Simulation summary

CrSeTe (space group P3m1) was studied in r2SCAN+rVV10, where its mass per unit volume equals 6.151 g/cm^3, its mean nearest-neighbor separation equals 2.556 Å, its lattice parameter a equals 3.621 Å, its length of lattice vector c equals 6.147 Å and its average nearest-neighbor distance at the 6-coordinate Cr site equals 2.601 Å.
Within LDA, Zn$_2$RbBO$_3$Br$_2$ (space group R32) is found to have a V/N of 22.2 A^3/atom.
Within PET-OMat-S (machine-learned potential), HgNa$_2$Te (space group Fm$\bar{3}$m) is found to have an incompressibility of 21 GPa.
ordered Sr$_{0.75}$Ca$_{0.25}$RuP (space group I4mm) was studied in r²SCAN (remark: doubtful: the cell and its end members may not have kept one structure), where its E$_{mix}$ (ref. SrRuP and CaRuP, both P4/nmm) equals -0.302 meV/atom.
Within rSCAN, Sc3AlN4 (space group Pm-3m) (+4.5% biaxial strain in the (001) plane) is found to have a theoretical smallest direct gap of 0.671 eV.
CuAgIn4 (space group P4/mmm) was studied in r²SCAN, where its N(E) within ~0.2 eV of E$_F$ equals 0.339 states/eV per atom.
NiCaBa (space group P2$_1$/m) (uniaxial strain ∥ [100]: +1%) was studied in GAM, where its energy relative to the unstrained structure equals 0.120 meV/atom and its uniaxial stress (tension positive) equals 0.200 GPa.
Within r²SCAN, Ag$_2$Cs$_3$Cl$_2$Br$_3$ (space group I4/mmm) (uniaxial strain ∥ [110]: +1%) is found to have an energy relative to the unstrained structure of 0.375 meV/atom and a uniaxial stress (tension positive) of 0.317 GPa.
Within HSE, InScSe$_2$ (space group P6$_3$/mmc) (-1% biaxial strain parallel to (0001)) is found to have a theoretical smallest direct gap of 1.807 eV, an energy relative to the unstrained structure of 1.440 meV/atom and a mean in-plane stress (negative in compression) of -0.920 GPa.
InGa2Sb3 (space group I-4m2) (at 1 GPa) was studied in revTPSS (remark: doubtful: the gap is so narrow that the bands may be crossed or inverted), where its theoretical smallest direct gap equals 0.026 eV.
ordered ZrSe$_{0.75}$S$_{1.25}$ (space group Cm) was studied in vdW-DF2, where its theoretical smallest direct gap equals 0.703 eV.
KRb5SOTe (space group P4mm, no. 99) was studied in GGA-PBEsol (remark: without LO-TO splitting), where its highest-frequency Γ mode without LO–TO splitting equals 305 1/cm.